First-principles data

formula & symmetry & system & theory & V/N [Å³/atom] \\
\hline
Ti2SrBaO6 & Fm-3m & (110) in-plane biaxial strain of +0.5% & PBE & 13 \\
SnSi7 & P-43m & - & PET-OMat-S (machine-learned potential) & 22 \\